DFT results

compound  symmetry  system  theory  remark  result
free-standing wz-ZnO(0001) (bulk space group P6_3mc, thickness of 7 cation layers)  -  2×2 cell, with 2 × (OH⁻ added on the positive face and H⁺ added on the negative face), doped with 1 In for Zn and 1 N for O per 36 Å² cell, dopants in the outermost cation layer at the polarization's positive face  r2SCAN+rVV10  not checked against measurements  mean effective coordination number (ECoN) of In 5.0; average In–ligand distance in the first coordination shell 2.171 angstrom; avg. In partial charge (Bader) 1.82 e; mean number of cations bound to NH2 2; mean bond length of NH2 2.13 Å; mean Bader charge of NH2 -0.50 e
amorphous Ga-Zn oxide (Ga:Zn = 2:1)  -  O atom (bonded to 3 Ga; 3.13 Å from the defect) at interstitial H (charge +1; as a hydroxyl; nearest metals Ga at 2.3 Å, Zn at 2.6 Å, Zn at 2.6 Å, Ga at 3.0 Å and Zn at 3.3 Å)  HSE06 on r2SCAN geometries  such values missed their lab check; a learned potential made the glass  oxygen-17 quadrupolar coupling C_Q 6.19 MHz
amorphous In-Zn-O with In:Zn = 1:3  -  Zn atom (bonded to 4 O; 3.60 Å from the defect) at interstitial H (charge -1; as H on metal; nearest metals Zn at 1.6 Å, Zn at 1.7 Å, Zn at 2.7 Å, In at 2.9 Å and Zn at 3.2 Å)  r2SCAN meta-GGA  such values missed their lab check; a learned potential made the glass; usually not the lowest form at this charge; includes a lasting rearrangement of the glass  electric quadrupole interaction constant C_Q(⁶⁷Zn) -21.8 MHz; ηQ 0.43
a-ZrO2 on a-Al2O3  -  O atom (bonded to 3 Zr at 2.04 to 2.09 Å; 2.3 Å from the defect's centre; 4.2 Å into the amorphous ZrO2 from the interface) at interstitial H (charge -1; 2.0 Å into the amorphous ZrO2 from the interface) in a stack  r2SCAN ΔSCF on HSE06 geometries  atoms' shifts narrowly missed their lab check; one small model of the interface  O 1s BE shift (reference: mean peak position inside the amorphous ZrO2, defect absent) -0.53 eV
As substituting for Si at the coincidence interface of B20 CoSi(001) with two sheets of graphene  -  interfacial area of 0.77 nm² per solute, 4:15 surface-cell matching, rotated 15°, strains of 0.8% and -3% applied to the graphene  rev-vdW-DF2  not checked against measurements; an idealized interface, with no sites tried inside the graphene; the interface was relaxed in a higher electronic state  minimum segregation energy over all sites, relative to a substitutional site in bulk CoSi (negative if bound) -1.42 eV
IrSi  Pnma  Cl_i migration, rate-limiting saddle point for migration along [010], 3 Si + 2 Ir around Cl, Si host atoms displaced from ideal positions  r2SCAN meta-GGA  rough, from a coarse k-mesh  Ω_rel 20.6 Å³
EtSH adsorbed on 4H-SiC(000-1), with one H on each top C atom  -  adsorbed as the whole molecule, 1.02 per square nanometre  r2SCAN+rVV10  -  surface deformation energy 0.00 eV; E(adsorbate in adsorbed geometry) − E(relaxed free adsorbate) 0.00 eV; interaction energy between the deformed adsorbate and the deformed surface -0.30 eV; dispersion component of the adsorption energy from the nonlocal correlation functional -0.22 eV
beta-Si3N4 (0001) surface bearing 6.0 NH2 and 6.0 NH per nm²  -  etch step (*N)2Si(OH)2 + H2O(g) + NH3(g) → (*N)Si(OH)3 + *NH + NH3(g) (H2O breaking the Si-N back bond, with NH3 as the proton's relay; once the site has reacted with 1 H2O; the site also has a dative bond to *NH2), periodic surface cell, 1.50 nm² in area  rev-vdW-DF2//r2SCAN+rVV10  not checked against measurements; other bonds change too  ΔE_rxn (separated reactants → separated products) -1.49 eV; ΔE_rxn (separated reactants → separated products, most favourable site found) -1.52 eV; energy of the adsorbed products relative to the separated reactants, before desorption -1.82 eV; E_des of the gaseous product 0.33 eV
Ru2Al3  I4/mmm  Sb migration by the vacancy mechanism, starting from Sb on Ru's site and a vacancy of Ru, whose lowest pair has Sb moved to Al's site  r2SCAN meta-GGA  -  QTAIM (Bader) net atomic charge of Sb at the saddle point -1.16 e; transition-state antimony magnetic moment 0 Bohr magnetons; saddle-point relaxation volume 15.8 Å³; shortest Sb-Al interatomic distance at the saddle point 2.72 angstrom; shortest Sb-Ru interatomic distance at the saddle point 2.80 angstrom
polar orthorhombic (Pca21) HfO2 with Mg on 6.25% of the cation sites and Mo on 6.25% of the cation sites  -  fully relaxed at zero stress, one Hf28Mg2Mo2O64 special quasirandom structure, uniform switching path that exchanges the polar and spacer layers  r2SCAN+rVV10  this method missed its lab check; another path to the same state is lower; real films switch at far lower fields  intrinsic coercive field from the maximum slope of the switching path, forward 14.6 MV/cm; intrinsic coercive field from the maximum slope of the switching path, backward 11.9 MV/cm
H-covered Ge(100)-p(2×1) with all dimers doubly occupied (one H per dimer Ge)  -  O atom (in O2; bonded to O, and to Ge of the surface; one of 2 alike) of reacted O2 (inserted into a surface Ge-Ge bond), θ = 0.78 nm⁻²  r2SCAN on r2SCAN+rVV10 geometries  other products may be lower  Q_Bader of O (ground state) -0.62 e; range of initial-state O 1s core-level shifts among like atoms (max − min) 0.10 eV
GaN  -  Mn_Ga-Sc_Ga associate, charge +2, spin 1, about Cs symmetry, nucleus: Ga with 4 N at 1.92 to 2.04 Å, 3.18 Å from the atom with the most spin, mean of 2 alike  DD-PBE0 on HSE06 geometries  the isotropic part lacks core polarization  isotropic hyperfine parameter a(⁶⁹Ga) 23.7 MHz; ⁶⁹Ga anisotropic hyperfine parameter b (A∥ = a + 2b) 2.14 MHz
Al2O3 on 4H-SiC(0001)  -  O vacancy (charge -2; 1.8 Å into the amorphous Al2O3 from the interface at the C face (000-1) of 4H-SiC; nearest its centre are Al at 1.2 Å, Al at 1.8 Å and Al at 2.0 Å) in a stack  PBEsol on HSE06 geometries  atoms' shifts narrowly missed their lab check; one small model of the interface  defect-induced initial-state O 1s core-level shift for one atom 2.7 Å from the defect center -0.71 eV; defect-induced initial-state C 1s core-level shift for one atom 2.9 Å from the defect center -0.88 eV; defect-induced initial-state Al 2p core-level shift for one atom 2.9 Å from the defect center -0.62 eV; defect-induced initial-state O 1s core-level shift for one atom 3.0 Å from the defect center -1.13 eV; defect-induced initial-state Al 2p core-level shift for one atom 3.0 Å from the defect center -0.78 eV; defect-induced initial-state O 1s core-level shift for one atom 3.2 Å from the defect center -1.20 eV
Te-substituted InSb (F-43m, 3.12% Te occupancy on the Sb site, 4.5×10²⁰ cm⁻³)  -  ordered neutral dopants, r2SCAN+rVV10 lattice parameters of the pristine host, spin-orbit coupling neglected  HSE06 on r2SCAN geometries  not checked against measurements  ratio of free-electron concentration to dopant concentration 1; theoretical Eg (undoped host) 0.317 eV
the gas-phase ligand exchange SiH2I2 + Ga(CH3)3 → SiHI2CH3 + GaH(CH3)2  -  -  transition-state theory with Eckart tunneling on r2SCAN-D4//ωB97X-D3(BJ)  not checked against measurements  log₁₀ of the rate coefficient in cm³ molecule⁻¹ s⁻¹ at 100 °C in the high-pressure limit -25.8; log₁₀ of the rate coefficient in cm³ molecule⁻¹ s⁻¹ at 200 °C in the high-pressure limit -23.6; log₁₀ of the rate coefficient in cm³ molecule⁻¹ s⁻¹ at 300 °C in the high-pressure limit -22.2; log₁₀ of the rate coefficient in cm³ molecule⁻¹ s⁻¹ at 400 °C in the high-pressure limit -21.1
pristine (10-10) facet of Ru  -  ordered monolayer of the phosphonic acid C8H19O3P (R-PO(OH)2 → RPO3H* + ½ H2, R = octyl), 1-molecule cell, 4.36 molecules/nm²  BEEF-vdW on rev-vdW-DF2 geometries  not checked against measurements  SAM formation energy per molecule vs the unfunctionalized surface and gas-phase precursor (negative if exothermic) -2.49 eV; bare-substrate work function 4.96 eV